Computed values

| crystal | space group | theory | result |
|---|---|---|---|
| trigonal GaAl3As2Bi2 | #156 | HSE06 | calculated E_g 0.00 eV |
| monoclinic Mg2Cd4S3Se3 | #8 | MACE-MPA-0 (machine-learned potential) | modulus of rigidity (Hill average) 30.44 GPa; modulus of elasticity (Hill average) 78.44 GPa; Poisson's ratio ν_H in the Hill approximation 0.288; polycrystalline longitudinal sound velocity 4.359 km s⁻¹; transverse wave speed c_T in a polycrystalline solid 2.377 km s⁻¹; elastic Debye temperature θ_D 284.5 K |